LDA gives Y31NbAg32 [Im-3m] (remark: the magnetic order is undecided) a site magnetic moment (max.) of 1.30 μ_B, a magnetic polarization J of 0.02 T, an unsigned degree of spin polarisation at EF of 3 % and a min(E_non-FM) − EFM of 1 meV per magnetic atom.
r²SCAN gives RuRh₃₆Sn₂₃ [R3] a site magnetic moment (max.) of 1.85 μ_B, a magnetic polarization J of 0.04 T, an unsigned degree of spin polarisation at EF of 0.00 % and a min(E_non-FM) − EFM of 10 meV per magnetic atom.
r²SCAN gives Sr₂RhC₂ [P3̄m1] (remark: the magnetic order is undecided) a site magnetic moment (max.) of 0.01 μ_B, a magnetic polarization J of 0.02 T and an unsigned degree of spin polarisation at EF of 18 %.
r²SCAN+U predicts that SrMn(SeO₃)₂ [P2₁/c] has a site magnetic moment (max.) of 4.18 μ_B, a magnetic polarization J of 0.00 T and a min(E_non-FM) − EFM of -5 meV per magnetic atom.
r²SCAN predicts that MnIr₃Al₄ [Pmmm] has a site magnetic moment (max.) of 3.10 μ_B, a magnetic polarization J of 0.31 T, an unsigned degree of spin polarisation at EF of 10 % and a min(E_non-FM) − EFM of 28 meV per magnetic atom.
r²SCAN gives CrB-type LaGa [Cmcm] a site magnetic moment (max.) of 0.03 μ_B, a magnetic polarization J of 0.02 T and an unsigned degree of spin polarisation at EF of 42 %.
r²SCAN predicts that CsGd2Ag3Te5 [Cmcm] has a site magnetic moment (max.) of 7.02 μ_B, a magnetic polarization J of 0.00 T and a min(E_non-FM) − EFM of -2 meV per magnetic atom.
r²SCAN+rVV10 predicts that Y2FeCrO6 [P21/c] has a site magnetic moment (max.) of 3.85 μ_B, a magnetic polarization J of 0.21 T and a min(E_non-FM) − EFM of -80 meV per magnetic atom.
r²SCAN gives InNb₁₆V₁₅O₈₀ [Cm] (remark: the magnetic order is undecided) a site magnetic moment (max.) of 0.23 μ_B, a magnetic polarization J of 0.01 T and an unsigned degree of spin polarisation at EF of 75 %.
r²SCAN gives Ti₅Rh₆Al [Immm] (remark: the magnetic order is undecided) a site magnetic moment (max.) of 0.61 μ_B, a magnetic polarization J of 0.00 T, an unsigned degree of spin polarisation at EF of 0.00 % and a min(E_non-FM) − EFM of -4 meV per magnetic atom.
r²SCAN gives In7CrV8O32 [C2/m] (remark: the magnetic order is undecided) a site magnetic moment (max.) of 2.38 μ_B, a magnetic polarization J of 0.05 T and a min(E_non-FM) − EFM of 0.0 meV per magnetic atom.
r²SCAN gives Mn₂Ir [Cmmm] a site magnetic moment (max.) of 3.68 μ_B, a magnetic polarization J of 0.00 T, an unsigned degree of spin polarisation at EF of 0.00 % and a min(E_non-FM) − EFM of -301 meV per magnetic atom.
r²SCAN gives Y15NiSe16S16 [P1] (remark: the magnetic order is undecided) a site magnetic moment (max.) of 0.96 μ_B, a magnetic polarization J of 0.01 T and a min(E_non-FM) − EFM of 0.0 meV per magnetic atom.
r²SCAN+U gives Na₁₂Co₄(CO₃)₄(PO₄)₃(SO₄) [Cm] (remark: the magnetic order is undecided) a site magnetic moment (max.) of 2.61 μ_B, a magnetic polarization J of 0.02 T and a min(E_non-FM) − EFM of -2 meV per magnetic atom.
r²SCAN predicts that La₂RuN₃ [Immm] has a site magnetic moment (max.) of 0.99 μ_B, a magnetic polarization J of 0.00 T, an unsigned degree of spin polarisation at EF of 0.00 % and a min(E_non-FM) − EFM of -85 meV per magnetic atom.
r²SCAN+rVV10 gives GdBiTe₃ [R3m] a site magnetic moment (max.) of 7.03 μ_B, a magnetic polarization J of 0.00 T and a min(E_non-FM) − EFM of -1 meV per magnetic atom.
r²SCAN predicts that Sr₂₄SnNb₁₅O₆₄ [R3m] (remark: the magnetic order is undecided) has a site magnetic moment (max.) of 0.27 μ_B, a magnetic polarization J of 0.01 T and an unsigned degree of spin polarisation at EF of 89 %.
r²SCAN gives Mn4FeAl5 [P4/mmm] a site magnetic moment (max.) of 3.16 μ_B, a magnetic polarization J of 0.00 T, an unsigned degree of spin polarisation at EF of 0.00 % and a min(E_non-FM) − EFM of -39 meV per magnetic atom.
r²SCAN predicts that SrV₃O₆ [Immm] (remark: the magnetic order is undecided) has a site magnetic moment (max.) of 1.06 μ_B, a magnetic polarization J of 0.21 T and a min(E_non-FM) − EFM of -24 meV per magnetic atom.
r²SCAN gives Zr₁₁Os₄ [Fm3̄m] (remark: the magnetic order is undecided) a site magnetic moment (max.) of 0.10 μ_B, a magnetic polarization J of 0.00 T, an unsigned degree of spin polarisation at EF of 6 % and a min(E_non-FM) − EFM of 0.0 meV per magnetic atom.
r²SCAN gives Bi8CoSi7O28 [P1] (remark: the magnetic order is undecided) a site magnetic moment (max.) of 2.95 μ_B, a magnetic polarization J of 0.09 T and a min(E_non-FM) − EFM of 0.0 meV per magnetic atom.
r²SCAN predicts that Sc₆CuAl₃ [C2/m] has a site magnetic moment (max.) of 0.24 μ_B, a magnetic polarization J of 0.00 T, an unsigned degree of spin polarisation at EF of 0.00 % and a min(E_non-FM) − EFM of -24 meV per magnetic atom.
r²SCAN predicts that Nb2Co4P3 [P-62m] has a site magnetic moment (max.) of 0.69 μ_B, a magnetic polarization J of 0.27 T, an unsigned degree of spin polarisation at EF of 96 % and a min(E_non-FM) − EFM of 13 meV per magnetic atom.
r²SCAN predicts that Li4Cu3Ni3Te2O16 [R32] (remark: the magnetic order is undecided) has a site magnetic moment (max.) of 1.68 μ_B, a magnetic polarization J of 0.28 T, an unsigned degree of spin polarisation at EF of 100 % and a min(E_non-FM) − EFM of -2 meV per magnetic atom.
r²SCAN gives Hf8Zr7ReO32 [P1] (remark: the magnetic order is undecided) a site magnetic moment (max.) of 1.44 μ_B, a magnetic polarization J of 0.06 T and a min(E_non-FM) − EFM of 0.0 meV per magnetic atom.
r²SCAN+U predicts that Li₅Mn₉TiO₂₀ [P1̄] (remark: the magnetic order is undecided) has a site magnetic moment (max.) of 3.35 μ_B, a magnetic polarization J of 0.20 T and a min(E_non-FM) − EFM of -12 meV per magnetic atom.
r²SCAN predicts that ThCr₂Ge₂C [P4/mmm] has a site magnetic moment (max.) of 1.77 μ_B, a magnetic polarization J of 0.00 T, an unsigned degree of spin polarisation at EF of 0.00 % and a min(E_non-FM) − EFM of -8 meV per magnetic atom.
r²SCAN+rVV10 predicts that ThFe₂SiC [Cmcm] has a site magnetic moment (max.) of 2.24 μ_B, a magnetic polarization J of 0.00 T, an unsigned degree of spin polarisation at EF of 0.00 % and a min(E_non-FM) − EFM of -148 meV per magnetic atom.
r²SCAN predicts that Cr₃GeN [P4̄2₁m] has a site magnetic moment (max.) of 2.51 μ_B, a magnetic polarization J of 0.00 T and an unsigned degree of spin polarisation at EF of 0.00 %.
r²SCAN+rVV10 gives ZrCl₃ [C2/m] a site magnetic moment (max.) of 0.25 μ_B and a magnetic polarization J of 0.00 T.
r²SCAN gives NpFe₄Al₈ [I4/mmm] (remark: the magnetic order is undecided) a site magnetic moment (max.) of 3.45 μ_B, a magnetic polarization J of 0.22 T, an unsigned degree of spin polarisation at EF of 1 % and a min(E_non-FM) − EFM of -25 meV per magnetic atom.
r²SCAN gives Ca₆RuO₇(OH) [I4mm] a site magnetic moment (max.) of 0.64 μ_B, a magnetic polarization J of 0.00 T and a min(E_non-FM) − EFM of -2.9 meV per magnetic atom.